{"formula": "Rb₂Au₂PaTe₄", "sg": "C2/m, No. 12", "case": "Au-197 Mossbauer data", "xc": "r²SCAN+rVV10", "Au quadrupole splitting [mm/s]": 4.40, "zz component of the Au electric-field-gradient tensor in its principal axis system [×10²¹ V/m²]": 40.9, "EFG asymmetry parameter η at the Au site": 0.29}